Calculated properties

With r²SCAN+rVV10, we obtain for monoclinic NiV2Te6 (C2/m, no. 12) a stiffness coefficient c11 of 40.6 GPa, a stiffness coefficient c12 of 16.5 GPa, a stiffness coefficient c13 of 22.0 GPa, a stiffness coefficient c22 of 89.1 GPa, a stiffness coefficient c23 of 25.3 GPa and a stiffness coefficient c33 of 84.5 GPa.
With r2SCAN meta-GGA, we obtain for TiRhPt4 (C2/m) a stiffness coefficient c11 of 411 GPa, a stiffness coefficient c12 of 197 GPa, a stiffness coefficient c13 of 173 GPa, a stiffness coefficient c22 of 391 GPa, a stiffness coefficient c23 of 177 GPa and a stiffness coefficient c33 of 445 GPa.